Calculated properties

1. tetragonal Fe<sub>2</sub>AlSi (P4/mmm), point defect Cu<sub>Fe</sub>, substitution level 1/16: HSE (remark: doubtful: it includes the strain energy of another functional's geometry) energy of substitution -1.1 eV
2. MoAl (Fd-3m), Ge substituting for Al, 1 in 16: HSE energy of substitution 1.2 eV
3. trigonal Cd<sub>4</sub>Zn<sub>2</sub>S<sub>3</sub>Te<sub>3</sub> (P3m1), point defect Ga<sub>Cd</sub> (site 2 of 4), substitution level 1/12: HSE (remark: doubtful: it includes the strain energy of another functional's geometry) energy of substitution 1.3 eV
4. tetragonal NbRu<sub>2</sub>Ni (P4/mmm), point defect Ti<sub>Nb</sub>, substitution level 1/8: r2SCAN+SOC (remark: doubtful: it includes the strain energy of another functional's geometry) energy of substitution -0.3 eV
5. Cu2C3S3 (P-1), Ge substituting for C (site 3 of 3), 1 in 12: HSE (remark: doubtful: it includes the strain energy of another functional's geometry) energy of substitution 2.4 eV
6. Mg5Zn2In (Fmmm), Cd substituting for In, 1 in 4: GGA-PBEsol energy of substitution 0.0 eV
7. 6R-TaS<sub>2</sub>, point defect Hf<sub>Ta</sub> (site 1 of 2), substitution level 1/8: rVV10 energy of substitution -1.3 eV
8. Heusler-type Mn<sub>3</sub>Si, point defect Li<sub>Si</sub>, substitution level 1/8: r²SCAN (remark: doubtful: the cells may be in different spin or electronic states, so their differences needn't come from the stated change) energy of substitution 2.4 eV
9. Sc5Fe2Cu (Fmmm), Au substituting for Cu, 1 in 4: r²SCAN energy of substitution -1.7 eV
10. CaF2-type NiSi<sub>2</sub>, point defect W<sub>Ni</sub>, substitution level 1/16: SevenNet-0 (machine-learned potential) energy of substitution 1.1 eV
11. triclinic ordered Mg<sub>0.5</sub>Cd<sub>0.5</sub>Te (P1), point defect Ag<sub>Cd</sub> (site 1 of 2), substitution level 1/8: MACE-MPA-0 (machine-learned potential) energy of substitution 0.5 eV
12. monoclinic TaV<sub>2</sub>SnS<sub>8</sub> (P2/m), point defect Al<sub>V</sub> (site 2 of 2), substitution level 1/4: HSE06+D3(BJ) (remark: doubtful: it includes the strain energy of another functional's geometry) energy of substitution 0.9 eV
13. trigonal Na<sub>2</sub>CdSTe (P3m1), point defect Zn<sub>Cd</sub>, substitution level 1/9: PET-OMAD-S (machine-learned potential) energy of substitution 0.0 eV
14. rhombohedral Y<sub>2</sub>Sc<sub>2</sub>GaN<sub>5</sub> (R-3m), point defect In<sub>Sc</sub>, substitution level 1/6: HSE (remark: doubtful: it includes the strain energy of another functional's geometry) energy of substitution 4.8 eV
15. hexagonal GaTe (P6<sub>3</sub>/mmc), point defect Mn<sub>Te</sub>, substitution level 1/16: SevenNet-0+D3(BJ) (machine-learned potential) energy of substitution 2.5 eV
16. trigonal Pb<sub>6</sub>SSe<sub>2</sub>Te<sub>3</sub> (P3m1), point defect Sb<sub>Pb</sub> (site 1 of 6), substitution level 1/18: HSE (remark: doubtful: it includes the strain energy of another functional's geometry) energy of substitution 1.6 eV
17. trigonal Al<sub>2</sub>C (P-3m1), point defect Cd<sub>Al</sub>, substitution level 1/18: GGA-PBEsol energy of substitution 2.1 eV
18. tetragonal SrIrCoSi<sub>2</sub> (I-4m2), point defect Rh<sub>Co</sub>, substitution level 1/5: GGA-PBEsol energy of substitution -1.0 eV
19. ZrTiSnS<sub>6</sub>, point defect Br<sub>S</sub> (site 1 of 2) in a sheet, substitution level 1/24: HSE (remark: doubtful: it includes the strain energy of another functional's geometry) energy of substitution -0.4 eV
20. rhombohedral ordered MgGa<sub>0.5</sub>Al<sub>1.5</sub>O<sub>4</sub> (R3m), point defect F<sub>O</sub> (next to 3 Al and 1 Mg), substitution level 1/32: r2SCAN+rVV10 energy of substitution 2.0 eV
21. monoclinic Ta<sub>2</sub>W<sub>3</sub>Mo<sub>2</sub> (C2/m), point defect Hf<sub>Ta</sub>, substitution level 1/8: SevenNet-0 (machine-learned potential) energy of substitution 0.5 eV
22. tetragonal ordered MgZr<sub>0.5</sub>Ti<sub>0.5</sub>O<sub>3</sub> (P4mm), point defect Ta<sub>Ti</sub>, substitution level 1/4: SCAN+rVV10 (remark: doubtful: it includes the strain energy of another functional's geometry) energy of substitution 1.9 eV
23. hexagonal Ti<sub>5</sub>CuSb<sub>3</sub> (P6<sub>3</sub>/mcm), point defect As<sub>Sb</sub>, substitution level 1/12: r²SCAN energy of substitution -0.7 eV
24. tetragonal CaMg<sub>2</sub>Au<sub>2</sub> (I4/mmm), point defect In<sub>Mg</sub>, substitution level 1/10: HSE energy of substitution 0.1 eV
25. PuPt2 (Fd-3m), Ti substituting for Pu, 1 in 8: MACE-MPA-0 (machine-learned potential) energy of substitution 1.5 eV
26. monoclinic Ti<sub>8</sub>Al<sub>3</sub> (C2/m), point defect In<sub>Al</sub> (next to 12 Ti), substitution level 1/9: r2SCAN+D3(BJ)-ATM energy of substitution 0.3 eV
27. cubic ordered Hg<sub>0.25</sub>Zn<sub>0.75</sub>S (P-43m), point defect Cd<sub>Hg</sub>, substitution level 1/4: r²SCAN energy of substitution -1.2 eV
28. LiFeSn2O6 (C2/c), Ru substituting for Fe, 1 in 4: vdW-DF-cx (remark: not the ground state; doubtful: it includes the strain energy of another functional's geometry) energy of substitution 1.6 eV
29. tetragonal TiNbCo<sub>4</sub>Al<sub>2</sub> (P-4m2), point defect Ag<sub>Ti</sub>, substitution level 1/4: HSE (remark: doubtful) energy of substitution 1.4 eV
30. Pt3Ag2 (P1), Pb substituting for Ag (site 3 of 4), 1 in 12: MACE-MPA-0 (machine-learned potential) energy of substitution -0.1 eV
31. BeGePAs (I212121), Si substituting for P, 1 in 16: HSE (remark: doubtful: it includes the strain energy of another functional's geometry) energy of substitution 2.1 eV
32. cubic Ir<sub>2</sub>NiGa (Fm-3m), point defect Pt<sub>Ir</sub>, substitution level 1/16: OFR2 (remark: doubtful: it includes the strain energy of another functional's geometry) energy of substitution -0.3 eV